crystal	symmetry	system	functional	remark	result
amorphous In-Ga-Zn oxide (In:Ga:Zn = 2:1:1)	-	In atom (bonded to 6 O; 2.87 Å from the defect) at an O vacancy holding one H (charge -1; as H on metal; the missing O was bonded to 1 In, 2 Ga and 1 Zn; nearest metals Ga at 1.6 Å, Ga at 1.6 Å, Zn at 2.1 Å, In at 2.1 Å and In at 3.7 Å)	LAK on r2SCAN geometries	such values missed their lab check, which had only other elements; a learned potential made the glass; it may ionize in a larger cell; metals trap two of the electrons, and in HSE06 such forms are almost never as stable as charge +1	indium-115 quadrupolar coupling C_Q -203 MHz
Ta solute atom in the Σ7 (321)/[-111] symmetric tilt GB in face-centred cubic Ir	-	0.83 nm² per solute atom	r²SCAN	only its sign was checked against measurements	Rice-Wang change in work of separation per solute atom, solute at its most stable site on either fracture surface (negative if embrittling) -0.17 eV; change in the Griffith work of interfacial separation due to the solute (most stable site on either fracture surface) -0.03 J/m^2
interstitial-type Ga defect near the boundary of non-crystalline Al<sub>2</sub>O<sub>3</sub> on non-crystalline InGa<sub>3</sub>Zn<sub>2</sub>O<sub>8</sub>	-	6.8 Å into the amorphous InGa3Zn2O8 from interface 1, bonded to 4 O at charge +3, bonded to 1 In + 3 O at charge +1	HSE	one site in one model	net spin magnetic moment in charge state +3 0.00 μB; d<sub>min</sub> of the Ga atom (bond to O, q = +3) 1.816 Å; atomic charge of Ga in the intrinsic atomic orbital basis, charge state +3 1.06 e
dissociation of adsorbed NH<sub>3</sub> to adsorbed NH<sub>2</sub> and H on Mo(321) with 1.8 preadsorbed acetylacetonate ligands per nm²	-	1.67 nm² cell, acac: acetylacetonate	r2SCAN+rVV10//rev-vdW-DF2	the same calculation in rev-vdW-DF2 missed its lab check on clean surfaces' barriers; the layer has a lower arrangement that the search missed; the clean surface's cell may differ in width	change in transition-state energy from the clean surface, with both energies relative to the gas 0.02 eV
low-cristobalite SiO<sub>2</sub>(101) carrying 4.9 single (Q³) SiOH groups per 100 Å²	-	reaction O-AlMeCl* + NH3 → O-AlMe(NH2)* + HCl (co-reactant's ligand exchange; following O-H* + AlMe2Cl → O-AlMeCl* + CH4; the grafted Al is bonded to one O and one OH of the surface), 1.63 nm² supercell	HSE06-D3(BJ)//r2SCAN+rVV10	-	calculated energy gap of the unreacted thin slab including surface states 6.39 eV; top of the slab's occupied states referenced to vacuum before the step -7.99 eV; position of the initial slab's lowest empty electronic state relative to E<sub>vac</sub> -1.60 eV
zinc-blende boron nitride	-	pair made of Si on the B site and a vacant N site (SiB–VN), charge 0, spin 1, about C3v symmetry, nucleus: B with 3 N at 1.54 to 1.56 Å and 1 Si at 2.18 Å, 2.18 Å from the atom with the most spin, mean of 3 alike	HSE	in a test radical the isotropic part was over 25% off the all-electron value	principal ¹¹B hyperfine coupling constant of smallest magnitude 67.9 MHz; middle ¹¹B hyperfine tensor eigenvalue (ordered by magnitude) 68.9 MHz; principal ¹¹B hyperfine coupling constant with the largest absolute value 108 MHz; core polarisation term of the ¹¹B isotropic HFCC -15.4 MHz
beta-gallium oxide	-	S on the O site (SO), threefold-coordinated O site with two octahedral Ga neighbors, charge state +2, S relaxed off-site	HSE	-	shortest S–O distance among the neighbors of S and of its initial site 1.66 Å; stretching constant k(S–O) for the nearest O among atoms neighboring S or its starting site 21.1 eV/Å²; shortest S–Ga distance among the neighbors of S and of its initial site 2.25 Å; stretching constant k(S–Ga) for the nearest Ga among atoms neighboring S or its starting site 9.4 eV/Å²; 2nd shortest S–Ga distance, counting neighbors of S and of its unrelaxed position 2.35 Å; k<sub>stretch</sub>(S–Ga) for the 2nd nearest Ga neighbouring S or its starting site 5.9 eV/Å²
free-standing α-PbO<sub>2</sub>-type (Pbcn) TiO<sub>2</sub>(100) slab with 6 cation layers	-	indexing cell 4.5 Å × 5.5 Å × 4.9 Å, H<sub>2</sub>O uptake of 1 per 27 Å² per side	LDA on r2SCAN+rVV10 geometries	not checked against measurements; these methods wrongly put other TiO2 phases below rutile	energy relative to bulk rutile (P42/mnm) and isolated H<sub>2</sub>O at 0 K 104.3 meV per cation; E<sub>bulk</sub>(parent crystal) − E<sub>bulk</sub>(rutile, P42/mnm) -28.2 meV per cation
α-alumina	R-3c	pair made of Hf on the Al site and a vacant Al site (HfAl–VAl), spin-1 center in the 0 charge state, symmetry close to C1	r2SCAN on HSE06 geometries	-	sum of Al atomic spin populations -0.03 electrons; sum of Hf atomic spin populations 0.00 electrons; sum of O atomic spin populations 2.03 electrons
C	Fd-3m	Ag on C's site, charge 0, spin 3/2, about Td symmetry, nucleus: C with 3 C at 1.49 Å and 1 Ag at 1.90 Å, 1.9 Å from the atom with the most spin, mean of 4 alike	r2SCAN on HSE06 geometries	in a test radical the isotropic part was over 25% off the all-electron value	isotropic ¹³C hyperfine coupling constant 27.2 MHz; dipolar ¹³C hyperfine coupling constant T (A∥ = a<sub>iso</sub> + 2T) 17.4 MHz
Si-substituted GaAlAs<sub>2</sub> (P-4m2, 3.12% of Al atoms replaced, dopant density 3.4×10²⁰ cm⁻³)	-	periodically doped ordered alloy, neutral impurities, r2SCAN cell parameters from before doping, excluding SOC	r²SCAN	not checked against measurements	E<sub>F</sub> − E<sub>C</sub> (rigid-band approximation, undoped host at the same electron concentration) 0.357 eV; DOS at the Fermi level in the rigid-band approximation (undoped host, same electron density) 3.3e+21 per eV per cm³
amorphous indium gallium zinc oxide with an atomic ratio of In:Ga:Zn = 2:1:2	-	In atom (bonded to 5 O; 2.86 Å from the defect) at interstitial H (charge -1; as a hydroxyl; nearest metals Zn at 2.4 Å, In at 2.5 Å, Zn at 2.7 Å, In at 2.9 Å and In at 3.0 Å)	r²SCAN	such values missed their lab check, which had only other elements; a learned potential made the glass; it may ionize in a larger cell; metals trap two of the electrons, and in HSE06 such forms are almost never as stable as charge +1	indium-115 quadrupolar coupling C_Q 130 MHz; electric-field-gradient (EFG) asymmetry η 0.59